DFT results

DFT-LDA predicts that a (11-20)-oriented AlZnAsS surface [R3m, no. 160] (slab thickness = 3.9 Å) (remark: doubtful: it includes the strain energy of another functional's geometry) has an E_surf of 0.68 J/m².